Computed values

Task: estimate the vdW-DF2 result for Ga2BaSe4 (#66) (ε_biax = +0.75% in the (010) plane).
Answer: theoretical E_gap 1.49 eV

Task: estimate the vdW-DF2 result for TaSn2PtTe8 (P3m1).
Answer: average DOS within approximately ±0.4 eV of the Fermi level 0.575 states/eV per atom

Q: What does DFT (r2SCAN) give for ScSrBa2O6 (#225) (external pressure of 2 GPa)?
A: The cell volume per atom is 16.5 A^3/atom.

Task: estimate the DFT-PBEsol result for Ni2ZrAs2 (#139) (remark: without LO-TO splitting).
Answer: highest-frequency Γ mode without LO–TO splitting 283 cm^-1

Q: What does HSE06+D3(BJ) give for C4H9NO2Se (#2) (external pressure of 6 GPa)?
A: The theoretical E_gap is 4.77 eV.

Task: estimate the hybrid DFT (HSE06) result for corundum-type Ga2O3.
Answer: theoretical minimum direct energy gap 4.854 eV
Experimentally, Ga2O3 (R-3c) has a smallest direct gap of 5.32 eV (corundum).

Task: estimate the r2SCAN+rVV10 result for Pb2SBr2 (#166).
Answer: cell volume per atom 31.3 A^3/atom

Task: estimate the hybrid DFT (HSE06) result for EuAgTeF (P4/nmm) (+3% uniaxial strain along [110], other dimensions held).
Answer: theoretical E_gap 1.86 eV